| compound | symmetry | case | theory | remark | ionization potential [eV] | lab value |
|---|---|---|---|---|---|---|
| monoclinic KSbO2(001) slab | C2/c | d_slab = 4.6 Å | PBE+D3(BJ) | - | 4.5 | - |
| rhombohedral CdCl2 | R-3m | atomically thin sheet, 4L | r²SCAN+D3(BJ) | - | 8.3 | - |
| trigonal ordered Cd0.5Zn0.5Se(11-20) slab | P3m1 | d_slab = 8.1 Å | HSE06@PBE | - | 6.4 | - |
| rhombohedral Sb2SSeTe | R3m | atomically thin sheet, 3L | r²SCAN+rVV10 | doubtful | 4.9 | - |
| fergusonite YNbO4(010) slab | C2/c | d_slab = 16.4 Å | PBE | - | 6.8 | - |
| BiSbSTe2 | - | atomically thin sheet | optB88-vdW | - | 5.3 | - |
| rhombohedral SnSb2Te4 | R-3m | atomically thin sheet, 2L | LDA | - | 5.0 | - |
| tetragonal ordered RbCl0.5Br0.5(110) slab | P4/mmm | d_slab = 14.5 Å | r2SCAN | - | 5.7 | - |
| tetragonal K2MgH2F2(001) slab | I4/mmm | d_slab = 13.3 Å | PBE+D3(BJ) | - | 4.1 | - |
| wurtzite ZnS(10-10) slab | P6_3mc | d_slab = 13.1 Å | PBEsol | - | 6.0 | ZnS (phase not stated): ionisation energy = 7.5 eV |
| rock salt BaO(001) slab | - | d_slab = 16.8 Å | PBEsol | - | 3.2 | BaO (Fm-3m): ionisation energy = 5 eV (photoemission threshold) |
| tetragonal SiO2(110) slab | I-4 | d_slab = 12.5 Å | AM05 | - | 8.1 | SiO2 (amorphous): ionisation energy = 9.4 eV |
| MgO | - | (110) surface slab, ~10 Å thick, outermost Mg replaced by Zn | PBEsol | - | 5.8 | - |
| YScN2 | - | (100) surface slab, approximately 8 Å thick, {110} in cubic notation | r²SCAN+rVV10 | - | 2.9 | - |
| ZrSe2 | - | atomically thin sheet | PBEsol | - | 5.7 | - |
| zinc blende AlSb(110) slab | - | d_slab = 13.1 Å | PBEsol | - | 4.9 | ionisation energy = 5.15 eV (single crystal, (110) face, photoelectric threshold) |